Computed values

K3As4OBr2Cl4F7 (1 1 1) surface [No. 1]; DFT-r2SCAN (remark: may be polar); surface energy: 0.16 J/m²
BaSr3Ti4O12 [No. 107]; an optimally tuned hybrid (PBE-based); tuned share of exact exchange at short range: 22.4 %; spread of the Wannier function that it's tuned on: 1.41 Å²
ZnO [No. 186]; DFT-HSE06; theoretical band gap: 2.46 eV [observed: ZnO (hexagonal, P63mc): band gap = 3.3 eV]
RbGeH3 [No. 160]; DD-r2SCANH with spin-orbit coupling; excess of the least direct gap over the band gap by DD-r2SCANH: 0.03 eV